harmonic transition-state theory on RPBE//rev-vdW-DF2 gives the reaction Ru(C2H5)Cp(CO)2* + O* → Ru(C2H5)Cp(CO)* + CO2* on Ru(10-15) precovered with 5.9 O per nm² (A = 1.69 nm²) (remark: the layer rearranges into a higher form than its reference, and a lower one may exist; the barrier may be far too high, as the path may not begin at the reactant's lowest pose; the search may have missed a lower arrangement of the layer; the barrier may be too low, as DFT didn't follow the whole path; DFT didn't follow the whole path; may be too fast, as any rise to the separated fragments isn't counted) a log10 of the forward rate constant in site⁻¹ s⁻¹ at 200 °C and unit coverages of -3.7, a log10 of the forward rate constant in site⁻¹ s⁻¹ at 300 °C and unit coverages of -0.8 and a log10 of the forward rate constant in site⁻¹ s⁻¹ at 400 °C and unit coverages of 1.2.

HSE06 (relaxed in HSE06) gives a substitutional fluorine impurity (F_O) in amorphous In-Ga-Zn-O of composition In:Ga:Zn = 2:1:2 (original O-site coordination: 1 Ga + 3 Zn at 1.90, 2.05, 2.05 and 2.05 Å, respectively) (remark: a learned potential made the glass; not checked against measurements; one site in one model) a Fermi level, counted upwards from the conduction band minimum, at which the ion takes two electrons and parts into a neutral O vacancy and a distant ion (charge +1) of 0.88 eV.

r²SCAN-D4//ωB97X-D3(BJ) gives the exchange reaction HfF4(g) + SiH(CH3)3(g) → HfHF3(g) + SiF(CH3)3(g) (remark: not checked against measurements) a ΔHr(T = 298 K) of 64.5 kJ mol⁻¹.

r²SCAN predicts that Co_i in amorphous Ge2As3Se5 (charge state +1, averaged over the lowest-energy site in each cell) (remark: this method missed its lab check; a learned potential made the glass; the guest binds to a flaw of the glass in some cells) has a NN distance around Co of 2.38 angstrom.

rev-vdW-DF2 gives SiH2Cl2/Si-terminated NiSi2(111) with an Cl precoverage of 8.7 nm⁻² (A = 1.15 nm²) (remark: this method missed its lab check on clean surfaces; the surface itself rearranges) an adsorption energy, with more negative values meaning stronger binding of -0.25 eV and a weakening of adsorption relative to the clean surface (positive if weaker) of 0.11 eV.

r²SCAN ΔSCF on r²SCAN+rVV10 geometries predicts that a surface O atom (bonded to 2 Al, and to Si of the adsorbate; level with the adsorbate-free surface's top heavy atom; one of 2 alike) beside the adsorbed product of the step O-H* + O-SiH3* → (O)2SiH2* + H2 (earlier: SiH3(NiPr2) binds at O-H and loses NiPr2 as HNiPr2) on hydroxylated (0001) surface of α-Al2O3 with a bridging OH density of 15.3 nm⁻² (adsorption density 0.73 nm⁻²) (remark: its lab check passed, but had no case like this; the product may have lower forms) has an O 1s core ionization energy (relative to the vacuum level of the surface with no adsorbate, calibrated using one experimental peak) of 535.05 eV, a binding energy offset of the oxygen 1s photoemission peak from the substrate's own peak of 0.81 eV, an initial-state contribution to the O 1s core-level shift relative to the substrate peak of 0.39 eV and a final-state (screening) contribution to the O 1s binding energy shift from the substrate line of 0.42 eV.

RPBE on rescaled rev-vdW-DF2 geometries gives N-terminated ε-TaN(10-11) with one Ta atom 0.6 Å below the surface replaced by Sb (Sb moves off-site on relaxation) (remark: the same calculation in rev-vdW-DF2 missed its lab check on pure metals; metastable, as a structure with a displaced host atom lies lower) a substitution energy of Sb for Ta (Sb referenced to gas-phase SbH3 minus 3/2 H2, Ta to solid Ta) of 0.45 eV.

DD-PBE0 gives O-vacancy defect in an a-Ga-Sn-O film composition of Ga:Sn = 1:1 (atomic) (site-averaged) (remark: a learned potential made the glass; not checked against measurements; in r2SCAN it would probably ionise first at most sites; a larger cell would probably lower r2SCAN's barrier at most sites) a lowest single-hop barrier, charge 0, vacancy moving of 1.73 eV.

r²SCAN+rVV10 predicts that the band of the Ge-H stretch of GeH bonded to three Ge (4 modes per cell) at the reacting site after the step Ge-H* + Hf(NMe2)4 → Ge-Hf(NMe2)3* + HNMe2 on H–Ge(111) (one Ge–H bond per surface Ge) (simulation cell of 1.2 nm²) (remark: the product may have lower forms) has an intensity-weighted mean harmonic frequency of 2026 cm-1, an anharmonicity-corrected wavenumber (Morse model) of 1943 cm-1 and a harmonic frequency with H replaced by D of 1442 cm-1.

HSE06 predicts that a Se_{P}-v_{In} pair in zinc-blende indium phosphide in F-43m, cubic (charge -1, spin 1/2, about Cs symmetry, nucleus: Se with 3 In at 2.64 to 2.66 Å, part of the defect, 4.17 Å from the atom with the most spin) (remark: the isotropic part lacks core polarization; in a test radical the isotropic part was over 25% off the all-electron value) has a principal value of A(⁷⁷Se) with the smallest absolute value of 0.24 MHz, a principal ⁷⁷Se hyperfine coupling constant (second largest in magnitude) of 0.37 MHz and a ⁷⁷Se A-tensor principal component of greatest magnitude of 5.02 MHz.

HSE06 ΔSCF on r²SCAN+rVV10 geometries predicts that a C atom (bonded to 3 H and Si; C-Si 1.85 Å) of intact adsorbed SiMe2(NMe2)2 on bare (111) surface of cubic bixbyite In2O3 (adsorption density 0.56 nm⁻²) (remark: not checked against measurements) has a C 1s photoemission peak shift on the binding-energy scale, taking C coordinated to 3 H and one Si in vapor-phase SiMe2(NMe2)2 as zero of 0.05 eV.

r²SCAN+rVV10 gives perovskite-type BaZrO3 with 1 Zn on the Zr sublattice and 1 vacancy on the O sublattice per 8 formula units (lowest-energy configuration found, zero stress, space group Cm, pseudocubic axes with a ≤ b ≤ c) (remark: not checked against measurements; the cell is polar, so this may be a frozen ferroelectric's response; its symmetry isn't settled; includes local shifts around the defects) an ionic polarization calculated from formal charges of 5.0 μC/cm2.

r²SCAN with semicore states gives an In atom (bonded to 4 O at 2.04 to 2.08 Å) in amorphous In-Ga-Zn oxide (In:Ga:Zn = 3:2:1) (defect-free, quenched sample 7) (remark: such values missed their lab check, which had only other elements; a learned potential made the glass) a C_Q(¹¹⁵In) of -175 MHz.

r²SCAN+rVV10 predicts that one HF molecule in a-SiOₓ (x = 1.5, Si44O66 model) (static, min.-energy site, 1 cell, d(center–nearest atom) = 2.68 Å in pristine glass, min. contact d(H···O) = 1.73 Å) (remark: the glass is a bond-switching model) has an overall charge on the molecule by Bader partitioning of -0.04 e, a molecular bond length d of 0.952 angstrom, a max. glass-atom displacement of 0.07 angstrom and a glass strain energy of 0.05 eV.

RPBE//rev-vdW-DF2 gives Ir(hfac)(CO)2 adsorbed on Ir(211) precovered with 7.7 CO per nm² (1.82 nm² cell, hfac: hexafluoroacetylacetonate) (remark: the same calculation in rev-vdW-DF2 missed its lab check on clean surfaces; it may split as it lands; an adsorbed state may be short-lived) a weakening of adsorption relative to the clean surface (positive if weaker) of 4.45 eV.

PBEsol gives diffusion of the interstitial O along the coincidence interface of C54 TiSi2(001) with Ti-terminated TiN(111) (TiN strained -3.1% and -3.6% to fit a 7:19 ratio of surface cells at 4.2° rotation, in the setting with a shortest and c longest) (remark: the same calculation in r2SCAN missed its lab check; an idealized interface; not relaxed in its magnetic state; the interface was relaxed in a higher electronic state) a segregation energy relative to the same defect in bulk TiSi2 (negative = favourable) of -2.72 eV.

LAK ΔSCF on r²SCAN geometries predicts that an In atom (with a share of the trapped electrons; neighbours O at 2.18, 2.21, 2.21, 2.25 and 2.36 Å; nearest metal In at 2.89 Å; 3.93 Å from the defect) at interstitial H (charge -1; as a hydroxyl; nearest metals In at 2.6 Å, In at 2.7 Å, In at 2.8 Å, Zn at 3.2 Å and In at 3.2 Å) in a-In–Ga–Zn–O with cation ratio In:Ga:Zn = 4:1:1 (remark: not checked against measurements; a learned potential made the glass; it may ionize in a larger cell; metals trap two of the electrons, and in HSE06 such forms are almost never as stable as charge +1; without the cell's charged background, about 0.2 eV higher per unit of positive charge) has a core-electron binding energy shift ΔCEBE of In 3d from the In mean in the defect-free film of -0.15 eV.

HSE06 predicts that Ge on Hf's site near the interface of amorphous HfO2 on amorphous SiO2 (0.1 Å into the amorphous HfO2 from interface 2, at a site bonded to 7 O) (remark: one site in one model; a metastable level; includes a wider rearrangement of the stack; not converged with the cell's size; this method missed its lab check; includes rebonding) has an E − EV of amorphous HfO2 for the vertical -1 → -2 transition of 4.93 eV, a structural relaxation energy after vertical charging, q = -1 to q = -2 of 2.35 eV, an E − EV of amorphous HfO2 for the vertical -2 → -1 transition of 0.90 eV, a structural relaxation energy after vertical charging, q = -2 to q = -1 of 1.69 eV and a ΔQ (-1/-2) of 23.6 amu^½ Å.

RPBE//rev-vdW-DF2 gives CH3OH adsorbed on Br-precovered Mo(321) with 6.3 Br atoms per nm² (A = 1.11 nm²) (remark: the same calculation in rev-vdW-DF2 missed its lab check on clean surfaces) an adsorption energy, with more negative values meaning stronger binding of 0.07 eV and a weakening of adsorption relative to the clean surface (positive if weaker) of 0.52 eV.

PBEsol predicts that Co (cobalt) in P63/mmc, hexagonal (sheared along [1-100] on (0001) with all other stress components relaxed to a constant 2 GPa hydrostatic tension, stress and strain in excess of their hydrostatic values) has a normal strain εn across the shear plane at γ = 1.4% of 0.0 %, a normal strain εn across the shear plane at γ = 3.5% of 0.1 %, a normal strain εn across the shear plane at γ = 7% of 0.3 %, a normal strain εn across the shear plane at γ = 8.8% of 0.5 %, a normal strain εn across the shear plane at γ = 9.3% of 0.5 % and a normal strain εn across the shear plane at γ = 10.5% of 0.6 %.

r²SCAN+rVV10 gives ZnEt2 adsorbed on fluorinated hexagonal La2O3(0001), with 15.0 F per nm² (associative (non-dissociative) adsorption at 0.83 nm⁻²) (remark: one of several forms of this termination; the surface is metastable, as it has a lower form) a surface deformation energy of 0.10 eV, an adsorbate deformation energy of 0.12 eV, an E_int between the deformed adsorbate and surface of -0.97 eV and a nonlocal dispersion contribution to the adsorption energy of -0.40 eV.

PBEsol gives Fe_{Nb} in body-centered cubic niobium (remark: this method missed its lab check) a relaxation volume of -8.1 Å³.

r²SCAN+rVV10 gives the ligand transfer F* + SnCl4 → Cl* + SnFCl3, which hands Cl to a top La atom (originally bonded to 9 F) on (0001) facet of LaF3 (cell area 1.33 nm²) (remark: this method missed its lab check on barriers; a lower path may exist) an activation barrier relative to the adsorbed state of 0.91 eV, a transition-state energy relative to the separated reactants of -0.38 eV, an energy barrier of the back reaction from the adsorbed products of 0.81 eV and an overall energy barrier, desorption included (largest energy rise from any state to any later state) of 1.46 eV.

rev-vdW-DF2 predicts that the band of the twist of CH2 bonded to C and Si (mixed with the rock of CH3 bonded to C; one mode per cell) at the reacting site before the step O-H* + O-Si(nPr)Cl2* → (O)2Si(nPr)Cl* + HCl (earlier: Si(nPr)Cl3 binds at O-H and loses Cl as HCl) on amorphous SiO2 with 4.1 OH per nm² (1.5 nm² cell) (remark: such values missed their lab check in r2SCAN+rVV10; one small patch, and a learned potential made the glass) has a band position (harmonic approximation) of 987 cm-1.

r²SCAN gives a Si dangling bond (backed by three Si) with added S near the interface of HfO2 on Si(001) (0.6 Å into the Si from interface 1, the upper (001) face of Si against HfO2) (remark: one site in one model; the site was built around H, so may be tight; a lower structure may be missing; the passivant also bonds to other atoms; the defect moves or rebonds away from this site; not checked against measurements) a passivation reaction energy (negative if exothermic) exchanging atoms with orthorhombic S8 (Fermi level at mid-gap of Si) of -1.21 eV and a passivation energy using H2S, liberating H2, negative when exothermic, with EF at gap centre of Si of -0.93 eV.

optB88-vdW//rev-vdW-DF2 gives SiHI2* dissociation into SiI2* and H* on Si-terminated Mo3Si(110) with 14.8 preadsorbed N atoms per nm² (A = 1.35 nm²) (remark: the same calculation in rev-vdW-DF2 missed its lab check on clean surfaces' barriers; the surface itself rearranges; the layer rearranges into a lower form than its reference; the layer has a lower arrangement that the search missed; counts from the reactant's rearranged layer; the top may be too high, as its layer is in a higher form than the reactant's; may include a further rebuilding of the surface; the products may have a lower form, or attract; the top lies below the separated reactants or products) a transition-state energy relative to the separately adsorbed products of -0.29 eV.

ωB97M-V//ωB97X-D3(BJ) gives the gas-phase dissociative ionization e⁻ + V(O)Et3 → VEt3⁺ (rearranged) + O + 2 e⁻ (remark: not checked against measurements) a thermochemical reaction threshold ΔE(0 K) of 12.57 eV.

ωB97M-V/SMD//B3LYP-D4 predicts that the intermediate in the aqueous cleavage of the Si-O bond of Si(OH)2-O in the ring Si(OH)2O(SiH2O) (a cluster model of strained SiO2) by HF with H3PO4 (3 further explicit waters, etchant at 1 mol/L, its parts already together, associative path; at this point: adduct) has a Wiberg bond index of the Si–O bond to the leaving group of 0.41, an IAO-derived charge of the silicon center of 1.91 e, an IAO charge q(O) of the leaving atom of -1.01 e and a WBI of the newly formed Si–F bond of 0.54.

RPBE at r²SCAN's lattice predicts that a Hf_{Al}-O_{N} pair in w-aluminum nitride (charge -2, C1 symmetry, atom: the defect's O, with 3 Al and 1 Hf as neighbours) has an ωE (stiffest axis, all other atoms clamped, 72-site cell, 1 k-point) of 650 cm-1.

r²SCAN predicts that tin on the gallium site near the interface of a-Al2O3 on a-InGaZnO4 (z = 0.4 Å into a-InGaZnO4 (z = 0 at interface 2), bonding neighbors: 5 O) (remark: one site in one model; shallow levels aren't counted) has a q for E_VBM ≤ EF ≤ E_CBM in a-InGaZnO4 of 1 e.

r²SCAN predicts that an O atom (bonded to 3 In and 1 Ga; 2.70 Å from the defect) at an O vacancy holding one H (charge -1; as H on metal; the missing O was bonded to 3 In and 1 Ga; nearest metals Ga at 1.8 Å, In at 2.2 Å, In at 2.4 Å, In at 2.7 Å and Ga at 2.8 Å) in amorphous oxide of In and Ga in the atomic ratio 1:2 (remark: not checked against measurements; a learned potential made the glass; metals trap two of the electrons, and in HSE06 such forms are almost never as stable as charge +1; includes a lasting rearrangement of the glass; without the cell's charged background, about 0.2 eV higher per unit of positive charge; with the core hole its sign may differ) has an initial-state O 1s core-level shift (CLS) from the mean O binding energy in the defect-free film of -0.03 eV and an initial-state chemical shift of the O 1s XPS binding energy from the same atom's defect-free value of 0.25 eV.

r²SCAN with semicore states predicts that the 72 Ga atoms in amorphous-phase Ga2O3 (quenched structure 8, no defects) (remark: such values missed their lab check; a learned potential made the glass) has an overall mean magnitude of the ⁷¹Ga NMR quadrupolar coupling C_Q of 18.5 MHz, a magnitude of the ⁷¹Ga quadrupole coupling constant C_Q averaged over the 38 atoms with 4 O nearest neighbors of 18.9 MHz, a magnitude of the ⁷¹Ga quadrupole coupling constant C_Q averaged over the 28 atoms with 5 O nearest neighbors of 18.8 MHz and a magnitude of the ⁷¹Ga quadrupole coupling constant C_Q averaged over the 6 atoms with 6 O nearest neighbors of 14.1 MHz.